DFT results

CsCl-type LaTl, r2SCAN structure | r2SCAN+SOC | vF (Fermi-surface average): 6.09 ×10⁵ m/s
L12 Al3Zr, r2SCAN structure | HSE06 | vF (Fermi-surface average): 10.1 ×10⁵ m/s
Ta2Se3 (P21/m), r2SCAN structure, axes b < a < c | LAK | vF (Fermi-surface average): 3.37 ×10⁵ m/s
YNiGa4 (Cmcm), r2SCAN structure, axes a < c < b | r2SCAN | vF (Fermi-surface average): 7.51 ×10⁵ m/s
B19 MgCd, r2SCAN structure, axes b < a < c | HSE06 | vF (Fermi-surface average): 12.9 ×10⁵ m/s
MgAu2Ga (P63/mmc), r2SCAN structure | r2SCAN+SOC | vF (Fermi-surface average): 11.5 ×10⁵ m/s
Zr5NiSb3 (P63/mcm), r2SCAN structure | PBEsol | vF (Fermi-surface average): 3.47 ×10⁵ m/s
FeB-type TiB, r2SCAN structure, axes b < c < a | r2SCAN | vF (Fermi-surface average): 4.30 ×10⁵ m/s
Hf6PtAl2 (P-62m), r2SCAN structure | r2SCAN+SOC | vF (Fermi-surface average): 4.27 ×10⁵ m/s
CaAu2Ge2 (I4/mmm), r2SCAN structure | r2SCAN | vF (Fermi-surface average): 10.0 ×10⁵ m/s
Ta3Sb (Pm-3n), r2SCAN structure | LAK | vF (Fermi-surface average): 4.07 ×10⁵ m/s
CrB-type SrGe (Cmcm), r2SCAN structure, axes c < a < b | LAK | vF (Fermi-surface average): 5.48 ×10⁵ m/s
Hf3Si2 (P4/mbm), r2SCAN structure | HSE06 | vF (Fermi-surface average): 4.72 ×10⁵ m/s
Hf6CoBi2 (P-62m), r2SCAN structure | HSE06 | vF (Fermi-surface average): 5.02 ×10⁵ m/s
skutterudite BaRu4Sb12, r2SCAN structure | r2SCAN+SOC | vF (Fermi-surface average): 2.80 ×10⁵ m/s
La2Ni5C3 (P4/mbm), r2SCAN structure | r2SCAN | vF (Fermi-surface average): 2.05 ×10⁵ m/s
LuNiB4 (Pbam), r2SCAN structure, axes c < a < b | PBEsol | vF (Fermi-surface average): 3.84 ×10⁵ m/s
HgTl (Pm-3m), r2SCAN structure | HSE06 | vF (Fermi-surface average): 13.6 ×10⁵ m/s
CaRh6As4 (P-6m2), r2SCAN structure | LAK | vF (Fermi-surface average): 3.56 ×10⁵ m/s
HfIrGe (Pnma), r2SCAN structure, axes b < a < c | HSE06 | vF (Fermi-surface average): 3.52 ×10⁵ m/s
Pt5Ga3 (Cmmm), r2SCAN structure, axes c < a < b | r2SCAN (remark: the lattice has imaginary phonons at 295 K in one or more functionals) | vF (Fermi-surface average): 7.08 ×10⁵ m/s
Zr5Sb3As (P63/mcm), r2SCAN structure | r2SCAN+SOC | vF (Fermi-surface average): 3.66 ×10⁵ m/s
CaNi12B6 (R-3m), r2SCAN structure | LAK | vF (Fermi-surface average): 3.06 ×10⁵ m/s
Nb3Se4 (P63/m), r2SCAN structure | PBEsol | vF (Fermi-surface average): 2.36 ×10⁵ m/s